Calculated properties

Formula	Space group	Theory	Mean atomic volume [Å3/atom]
Nb2CN	R-3m	MACE-MPA-0 (machine-learned potential)	11